Calculated properties

crystal & system & method & remark & nuclear quadrupole coupling constant C_Q of ¹⁷O [MHz] \\
\hline
amorphous InGaZnO$_{4}$ & O atom (bonded to 1 Ga and 3 Zn; 3.55 Å from the defect) at an O vacancy (charge 0; the missing O was bonded to 1 In, 1 Ga and 1 Zn; nearest metals In at 1.6 Å, Ga at 1.6 Å, Zn at 2.7 Å, Zn at 3.1 Å and Ga at 3.4 Å) & HSE06 on r2SCAN geometries & such values missed their lab check; a learned potential made the glass & 1.72 \\